First-principles data

Calculations on BiC₂GaSc₄ (P6̄m2, #187) with PBEsol yield a density of states N(E) averaged over approximately E_F ± 0.4 eV of 0.433 states/eV per atom.

Calculations on the (010) surface of Ag7Cu3 (Amm2) (7.9 Å film) with PBEsol yield a surface energy per unit area of 1.2 J m⁻².

With r2SCAN+rVV10, we obtain for a neutral V_Ba center in Ba₂LaNbO₆ (P2₁/c, #14) (40-atom cell) a calculated largest eigenvalue gap in the neighborhood of the Fermi level of 2.713 eV and a calculated energy gap between occupied and unoccupied states of 0.062 eV.

Calculations on a neutral V_Ni center (next to 2 Ni and 6 Sn) in Ni₃Sn₄ (R3̄m, #166) (28-atom cell, Sn-rich) with r2SCAN+SOC (remark: doubtful: it includes the strain energy of another functional's geometry) yield a defect formation enthalpy ΔH_f of 0.7 eV.